{"formula": "Be2 Ca1 Ge2", "sg": "P4/nmm", "xc": "r²SCAN", "C11 [GPa]": 142, "C12 [GPa]": 66.1, "C13 [GPa]": 30.0, "C33 [GPa]": 181, "C44 [GPa]": 65.4, "C66 [GPa]": 53.6}
{"formula": "Li3CaVN3", "sg": "R-3", "xc": "r2SCAN shifted to the HSE06 gap", "zero-frequency electronic refractive index": 2.32, "high-frequency dielectric constant ε_∞": 5.36, "refractive index n (λ = 589 nm)": 2.44, "zero-frequency electronic birefringence Δn(0)": 0.077, "optical anisotropy Δn (589 nm)": 0.050, "Abbe value": 15}
{"formula": "HgPdIr2O6", "sg": "Cmmm", "xc": "r²SCAN", "real relative permittivity (n² − k²) at 633 nm": 11, "Im(ε) at 633 nm": 6.5}
{"formula": "Br9 Hf2 Rb1", "sg": "P2/c", "xc": "r2SCAN+rVV10", "calculated E_gap [eV]": 3.35}
{"formula": "NpTi4S8", "sg": "R-3m", "xc": "r²SCAN", "calculated E_gap [eV]": 0.00}
{"formula": "HfNiZn", "sg": "P-62m", "xc": "r²SCAN", "imaginary dielectric function ε_2 (interband only) at 0.5 eV": 79, "imaginary dielectric function ε_2 (interband only) at 0.75 eV": 50, "imaginary dielectric function ε_2 (interband only) at 1 eV": 28, "imaginary dielectric function ε_2 (interband only) at 1.25 eV": 20, "imaginary dielectric function ε_2 (interband only) at 1.5 eV": 17, "imaginary dielectric function ε_2 (interband only) at 2 eV": 27}
{"formula": "Ca2 La1 N2", "sg": "R-3m", "xc": "r2SCAN+rVV10", "shear elastic modulus [GPa]": 17.4, "Young's modulus E [GPa]": 46.7, "Poisson's ratio": 0.35, "ρ [g/cm3]": 3.72, "bulk modulus −V(∂P/∂V) [GPa]": 47.1, "A_U": 23}
{"formula": "Cs2 Cu2 Ir1 O6", "sg": "R-3m", "xc": "r2SCAN+U", "magnitude of the Cu quadrupole coupling constant [MHz]": 22.6, "frequency of the uppermost Cu NQR line [MHz]": 11.3, "V_zz(O) [×10²¹ V/m²]": 7.14, "oxygen electric field gradient (EFG) asymmetry parameter": 0.16, "magnitude of the O quadrupole coupling constant [MHz]": 4.42, "frequency of the uppermost O NQR line [MHz]": 1.32}
{"formula": "H3 Na1 S1", "sg": "Pmc2_1", "xc": "r²SCAN", "r2SCAN band gap before spin-orbit correction [eV]": 3.90}
{"formula": "AgIn7", "sg": "Fm-3m", "xc": "r²SCAN", "D(E_F) [per eV per atom]": 0.39}
{"formula": "Ba1 La1 Np1 O6", "sg": "P-31c", "xc": "r²SCAN", "average volume per atom [A^3/atom]": 18.4}
{"formula": "B2 Cd1 Hf1 O6", "sg": "R-3", "xc": "r²SCAN", "mean Cd Bader volume [Å3]": 14.2, "mean Hf Bader volume [Å3]": 9.9, "mean B Bader volume [Å3]": 1.5, "mean O Bader volume [Å3]": 13.6}
{"formula": "Au1 Cu2 Zr2", "sg": "P4/mbm", "xc": "r²SCAN", "D(E_F) [per eV per atom]": 0.91}
{"formula": "Hf1 N3 Ta1", "sg": "Pnma", "xc": "r²SCAN", "bandgap pressure coefficient α_P [meV/GPa]": -8.6, "calculated volumetric deformation potential of the energy gap [eV]": 2.34, "calculated rate of change of the minimum vertical gap with the natural logarithm of volume [eV]": 2.10, "bulk modulus −V(∂P/∂V) [GPa]": 273}
{"formula": "K1 O8 Ru2 Sr1", "sg": "C2/m", "xc": "r²SCAN", "Ru–O nearest-neighbor distance [angstrom]": 1.74, "Sr–O nearest-neighbor distance [angstrom]": 2.51, "K–O nearest-neighbor distance [angstrom]": 2.75}
{"formula": "Si4 Ti1 Zr3", "sg": "Pm", "xc": "r²SCAN", "C44 [GPa]": 145, "C55 [GPa]": 97.1, "C66 [GPa]": 85.9, "C15 [GPa]": -4.9, "C25 [GPa]": 2.3, "C35 [GPa]": -5.1}
{"formula": "Ag1 Al1 Ba1 Sn2", "sg": "I-4m2", "xc": "r²SCAN", "C_abs/V of a small sphere in water (400–700 nm) [μm²/μm³]": 13, "C_abs/V of a small sphere in water (700–1350 nm) [μm²/μm³]": 5.6}
{"formula": "Zn2PI", "sg": "I-42d", "xc": "HSE06", "calculated E_gap [eV]": 2.90}
{"formula": "Au1 Ba1 Ni1 Sn2", "sg": "P4/nmm", "xc": "r²SCAN", "shear elastic modulus [GPa]": 28.6, "Young's modulus E [GPa]": 75.8, "Poisson's ratio": 0.32, "ρ [g/cm3]": 8.77, "bulk modulus −V(∂P/∂V) [GPa]": 71.4, "A_U": 0.24}
{"formula": "Ca1 Si4 Sr1", "sg": "I-4m2", "xc": "r²SCAN", "plasma energy ħω_p [eV]": 3.80, "root mean square (RMS) electron velocity on the Fermi surface [×10⁵ m/s]": 6.65, "resistivity–mean free path product (ρλ) [×10⁻¹⁶ Ω m²]": 23.7, "ħω_p,min [eV]": 2.96, "ω_p,max [eV]": 4.15, "figure of merit ρλ along the optimal transport axis [×10⁻¹⁶ Ω m²]": 20.7}
{"formula": "Ca2 Ni1 Rh3 Sb4", "sg": "P-4m2", "xc": "r²SCAN", "real relative permittivity (n² − k²) at 633 nm": -3.5, "Im(ε) at 633 nm": 9.3}
{"formula": "Cd1 Pb1 Rb2", "sg": "Cmcm", "xc": "r2SCAN shifted to the HSE06 gap with spin–orbit coupling", "zero-frequency electronic refractive index": 3.52, "high-frequency dielectric constant ε_∞": 12.4, "refractive index n (λ = 589 nm)": 3.09, "zero-frequency electronic birefringence Δn(0)": 0.752, "optical anisotropy Δn (589 nm)": 1.470, "optical absorption edge at 1 μm⁻¹ (direct transitions only) [eV]": 0.72}
{"formula": "Ge1 Mn3 Ta2", "sg": "P6_3/mmc", "xc": "r²SCAN", "shear elastic modulus [GPa]": 119, "Young's modulus E [GPa]": 292, "Poisson's ratio": 0.23, "ρ [g/cm3]": 11.9, "bulk modulus −V(∂P/∂V) [GPa]": 180, "A_U": 0.08}
{"formula": "Ge2 P1 Zn1", "sg": "Pmm2", "xc": "r²SCAN", "V_zz(Zn) [×10²¹ V/m²]": 7.51, "zinc electric field gradient (EFG) asymmetry parameter": 0.21, "magnitude of the Zn quadrupole coupling constant [MHz]": 22.2, "frequency of the uppermost Zn NQR line [MHz]": 6.59, "V_zz(P) [×10²¹ V/m²]": -5.31, "phosphorus electric field gradient (EFG) asymmetry parameter": 0.41}
{"formula": "As2 Sb3 Sc6 Se1", "sg": "C2/m", "xc": "r²SCAN", "As 4s PDOS per atom integrated over occupied states": 1.6, "mean energy of the filled arsenic 4s states measured from the Fermi level [eV]": -11.32, "As 4p PDOS per atom integrated over occupied states": 4.1, "mean energy of the filled arsenic 4p states measured from the Fermi level [eV]": -3.18, "Se 4p PDOS per atom integrated over occupied states": 4.8, "mean energy of the filled selenium 4p states measured from the Fermi level [eV]": -4.77}
{"formula": "Au2 Ga1 Sr2", "sg": "C2/m", "xc": "r²SCAN", "Au–Ga nearest-neighbor distance [angstrom]": 2.60, "Sr–Au nearest-neighbor distance [angstrom]": 3.23}
{"formula": "Ba3OsO7", "sg": "P4/mbm", "xc": "r²SCAN", "calculated direct band gap [eV]": 0.55, "calculated fundamental gap including spin–orbit effects [eV]": 0.38}
{"formula": "C1 Si2 Th1 V2", "sg": "P4/mmm", "xc": "r²SCAN", "⟨ε_2^inter⟩ (800–2500 nm)": 35}
{"formula": "Ge1 Na2 O4 Zn1", "sg": "Pc", "xc": "r²SCAN", "shear elastic modulus [GPa]": 29.7, "Young's modulus E [GPa]": 79.0, "Poisson's ratio": 0.33, "ρ [g/cm3]": 3.89, "bulk modulus −V(∂P/∂V) [GPa]": 75.8, "A_U": 0.91}
{"formula": "C8H24O12Si8", "sg": "R-3", "xc": "r2SCAN+rVV10", "H 1s PDOS per atom integrated over occupied states": 0.8, "occupied H 1s band center relative to the valence band maximum [eV]": -4.86, "Si 3p PDOS per atom integrated over occupied states": 1.1, "occupied Si 3p band center relative to the valence band maximum [eV]": -4.39, "C 2p PDOS per atom integrated over occupied states": 3.7, "occupied C 2p band center relative to the valence band maximum [eV]": -2.42}
{"formula": "C10H5ClO3", "sg": "P-1", "xc": "r2SCAN+rVV10 shifted to the HSE06 gap", "optical absorption edge at 1 μm⁻¹ (direct transitions only) [eV]": 4.47, "calculated optical absorption onset relative to E_g [eV]": 0.61, "optical absorption edge at 10 μm⁻¹ (direct transitions only) [eV]": 4.71, "direct contribution to the absorption coefficient at 589 nm [per μm]": 0.00, "ideal solar cell efficiency for a 0.5 μm thick absorber with direct absorption only [%]": 0.0}
{"formula": "Al1 Ca2 O6 V1", "sg": "C2/m", "xc": "r²SCAN", "average partial charge on calcium by Bader partitioning [e]": 1.61, "average partial charge on aluminum by Bader partitioning [e]": 2.60, "average partial charge on vanadium by Bader partitioning [e]": 2.39, "average partial charge on oxygen by Bader partitioning [e]": -1.37}